DFT results

- Cl-passivated Ge(001)-(2×1), neutral S atom on Ge's site, lateral cell area of 1.28 nm²: r2SCAN+rVV10 (remark: the dopant has lost some of that site's bonds) ⟨d(S–host)⟩, layer 4, between dimer rows 2.41 angstrom